With ωB97M-V/SMD//B3LYP-D4, we obtain for the intermediate that forms as HF cleaves the Cd–Te bond of an aqueous Cd(OH)(H<sub>2</sub>O)<sub>2</sub>-TeH cluster representing CdTe (3 further explicit waters, etchant at 1 mol/L, a path on which the metal first binds the new group; at this point: with the bond whole and a new group other than water on the metal) a WBI of the Cd–Te bond to the leaving group of 0.49, an IAO partial charge of the central Cd of 1.43 e, an IAO charge on the leaving Te of -0.63 e and a Wiberg bond index of the newly formed Cd–F bond of 0.09.